DFT results

formula & symmetry & system & theory & remark & total spin moment m$_s$ of the cell [μB] & maximum site-projected spin moment [μB] \\
\hline
Cd$_6$SSe$_3$Te$_2$ & P3m1, #156 & P dopant on a Te site (site 2 of 2), 1 of 6 replaced & DFT-PBEsol & doubtful & 0.195 & 0.024 \\
Mg$_2$Hf$_3$O$_8$ & P6$_3$mc, #186 & In dopant on a Mg site (4-fold site), 1 of 4 replaced & DFT (LDA) & doubtful & 0.001 & 0.000 \\
AsSbSe$_3$ & Pnma, #62 & neutral missing As atom, 40-atom host supercell & r²SCAN+rVV10 & - & 0.999 & 0.179 \\
Pb$_2$BrI$_3$ & P3m1, #156 & neutral missing Br atom, 24-atom host supercell & PBE+D3(BJ) & - & 1 & 0.123 \\
PbSi3C4 & P3m1 & Fe substituting for Si (site 3 of 3), 1 in 12 & DFT-PBEsol & - & 2.001 & 1.400 \\
tetragonal BaO2 & I4/mmm & Lu substituting for Ba, 1 in 8 & DFT-PBE & - & 0.999 & 0.459 \\
Ge$_3$Si$_3$N$_8$ & R3, #146 & neutral missing Ge atom, 28-atom host supercell & DFT-PBE & - & 4 & 0.731 \\
Ba$_2$ZrTiO$_6$ & Fm$\bar{3}$m, #225 & neutral missing Zr atom, 40-atom host supercell & DFT-r2SCAN & doubtful: the moment doesn't fit the electron count, so bands are partly filled on this k-mesh & 3.333 & 0.404 \\